Simulation summary

When Co4Ge(01-15) (R-3m) is calculated with RPBE, the ΔE_N (RPBE) is -0.46 eV, the ΔE_O (RPBE) is 0.10 eV and the DFT-RPBE ΔΔE_ads(N − O) is -0.56 eV.
We ran r²SCAN on Al2TiV3O8 (R-3m) and found that its heat of formation is -2.90 eV atom⁻¹.
As measured, ZnSe (P63mc) has a band gap of 2.8 eV (wurtzite). We ran HSE06 on hexagonal ZnSe and found that its theoretical energy band gap is 2.52 eV.
We ran r²SCAN+rVV10 on Sr2CaSn2O7 (Cmc2_1) and found that its ρ is 5.69 g cm⁻³, its decomposition energy ΔE_d (compound minus competing phases) is 40 meV per atom and its energy of cohesion is 5.39 eV atom⁻¹.